Computed values

1. 4-fold vacancy in HfO₂ (Δμ(O) = −3 eV): VASP (PBEsol, Makov-Payne) depth of the first electron 1.83 eV, relaxation energy of the first electron 1.11 eV, optical depth of the first electron 2.94 eV, binding energy 0.000 eV